Calculated properties

formula & case & functional & remark & result \\
\hline
reaction Ru(MeCp)2* → Ru(MeCp)* + (MeCp)* on Ru(0001) precovered with 10.1 H per nm² & slab cell with a surface area of 1.59 nm² & rev-vdW-DF2 & this method missed its lab check on clean surfaces' barriers; the search may have missed a lower arrangement of the layer; DFT didn't follow the whole path & activation energy from the adsorbed reactant 1.44 eV; apparent activation energy relative to the gas-phase reactant 0.33 eV \\
the reaction CoCp(CO)2* → Co(CO)2* + (Cp)* on Co/Si-terminated CoSi(100) precovered with 6.4 Cl per nm² & 1.56 nm² cell & r2SCAN+rVV10//rev-vdW-DF2 & the same calculation in rev-vdW-DF2 missed its lab check on clean surfaces' barriers; the surface itself rearranges; the energy of spin polarization is rev-vdW-DF2's; the layer rearranges into a higher form than its reference, and a lower one may exist; DFT didn't follow the whole path; the slab's lower magnetic state isn't used & activation energy from the adsorbed reactant 1.88 eV \\
reaction H2* → 2 H* on Al-terminated θ-CuAl2(001) precovered with 7.5 I per nm² & slab cell with a surface area of 1.46 nm² & rev-vdW-DF2 & this method missed its lab check on clean surfaces' barriers; the surface itself rearranges; the layer rearranges into a higher form than its reference, and a lower one may exist; may include a further rebuilding of the surface & activation energy from the adsorbed reactant 1.23 eV; transition-state energy relative to the separately adsorbed products 1.10 eV; apparent activation energy relative to the gas-phase reactant 1.16 eV; transition-state destabilisation relative to the clean surface, both energies referenced to the gas (positive = less stable) 0.58 eV \\
the reaction Ta(HN(CH3)2)(N(CH3)2)4(NH)* → Ta(N(CH3)2)4(NH)* + HN(CH3)2* on N-terminated ε-TaN(10-11) & - & rev-vdW-DF2 & this method missed its lab check & activation energy from the adsorbed reactant 0.17 eV \\
elementary step SiF2CH3* → CH3* + SiF2* on Ti5Si3(0001) with mixed Si/Ti termination & - & r2SCAN+rVV10//rev-vdW-DF2 & the same calculation in rev-vdW-DF2 missed its lab check; run without spin, with rev-vdW-DF2's change with spin added; the program warned about an electronic state & activation energy from the adsorbed reactant 1.73 eV \\
the reaction Ni(CH2CHCH2)(Cp)* → Ni(cyclo[CCHCHCHCH])(CH2CHCH2)* + H* on Ni-terminated δ-Ni2Si(100) (axes b < a < c) precovered with 5.7 CH3 per nm² & 1.05 nm² cell & optB88-vdW//rev-vdW-DF2 & the same calculation in rev-vdW-DF2 missed its lab check on clean surfaces' barriers; the layer rearranges into a higher form than its reference, and a lower one may exist; the barrier may be too low, as DFT didn't follow the whole path & activation energy from the adsorbed reactant 0.56 eV \\
SiH2C(CH3)(NCH3)2* dissociation to SiHC(CH3)(NCH3)2* and H* on NiSi(010) with mixed Ni/Si termination (indexed with b < a < c) & - & r2SCAN+rVV10//rev-vdW-DF2 & the same calculation in rev-vdW-DF2 missed its lab check & activation energy from the adsorbed reactant 0.54 eV \\
H2O2(ads) → OOH(ads) + H(ads) on Ir(111) at a CH2CHCH2 precoverage of 2.9 nm⁻² & slab cell with a surface area of 1.03 nm² & RPBE//rev-vdW-DF2 & - & activation energy from the adsorbed reactant 0.98 eV \\
the reaction SiH2Cl2* → SiH2Cl* + Cl* on Si-terminated TaSi2(10-12) precovered with 7.9 CH3O per nm² & 1.53 nm² cell & RPBE//rev-vdW-DF2 & the surface itself rearranges; the layer rearranges into a lower form than its reference; an adsorbed state may be short-lived; it may split as it lands; the layer has a lower arrangement that the search missed; the saddle has no imaginary mode on a rigid slab; counts from the reactant's rearranged layer; the top may be too high, as its layer is in a higher form than the reactant's; the search may have missed a lower arrangement of the layer; may include a further rebuilding of the surface; a lower path, on which other bonds change too, may exist; the barrier may be too low, as DFT didn't follow the whole path; the reactant is unbound in this method, so this means little & activation energy from the adsorbed reactant 2.22 eV \\
reaction MoO2Br2* → MoOBr2* + O* on Si-terminated tetragonal MoSi2(112) precovered with 6.5 CH3 per nm² & slab cell with a surface area of 1.24 nm² & optB88-vdW//rev-vdW-DF2 & the same calculation in rev-vdW-DF2 missed its lab check on clean surfaces' barriers; the surface itself rearranges; the layer rearranges into a higher form than its reference, and a lower one may exist; it may split as it lands; the layer has a lower arrangement that the search missed; the saddle has no imaginary mode on a rigid slab; may include a further rebuilding of the surface & activation energy from the adsorbed reactant 0.39 eV \\
scission of Al(CH3)Cl2* into AlCl2* and CH3* on Al-terminated ZrAl3 (110) in the D0₂₃ (ZrAl3-type) structure & - & optB88-vdW//rev-vdW-DF2 & the same calculation in rev-vdW-DF2 missed its lab check & activation energy from the adsorbed reactant 0.34 eV; apparent activation energy relative to the gas-phase reactant -1.57 eV \\
reaction HI* → H* + I* on Al-terminated γ-TiAl(110) precovered with 7.3 I per nm² & slab cell with a surface area of 1.37 nm² & r2SCAN+rVV10//rev-vdW-DF2 & the same calculation in rev-vdW-DF2 missed its lab check on clean surfaces' barriers; the surface itself rearranges; the layer rearranges into a lower form than its reference; the layer has a lower arrangement that the search missed; counts from the reactant's rearranged layer; the search may have missed a lower arrangement of the layer; may include a further rebuilding of the surface; the slab's lower magnetic state isn't used & activation energy from the adsorbed reactant 0.49 eV \\
elementary step RuCl4* → RuCl3* + Cl* on RuSi(110) (CsCl structure, Ru/Si termination) precovered with 6.2 Cl nm⁻² & slab cell with a surface area of 0.97 nm² & rev-vdW-DF2 & this method missed its lab check on clean surfaces' barriers; the surface itself rearranges; the layer rearranges into a higher form than its reference, and a lower one may exist; an adsorbed state may be short-lived; the saddle has no imaginary mode on a rigid slab; the search may have missed a lower arrangement of the layer & activation energy from the adsorbed reactant 0.17 eV \\
the reaction HCHO* → HCO* + H* on Mo(110) precovered with 2.9 (CH3)3CN per nm² & 1.75 nm² cell & optB88-vdW//rev-vdW-DF2 & the same calculation in rev-vdW-DF2 missed its lab check on clean surfaces' barriers & activation energy from the adsorbed reactant 0.38 eV; transition-state energy relative to the separately adsorbed products 0.76 eV \\
reaction HfCpCl2* → HfCpCl* + Cl* on Si-terminated HfSi(210) (axes b < c < a) & - & optB88-vdW//rev-vdW-DF2 & the same calculation in rev-vdW-DF2 missed its lab check & activation energy from the adsorbed reactant 0.66 eV \\
reaction RuCp2* → Ru(Cp)* + (Cp)* on Al-terminated RuAl(100) precovered with 5.0 C2H5 per nm² & slab cell with a surface area of 1.61 nm² & RPBE//rev-vdW-DF2 & a lower path may have been missed; DFT didn't follow the whole path; the reactant is unbound in this method, so this means little & activation energy from the adsorbed reactant 4.51 eV \\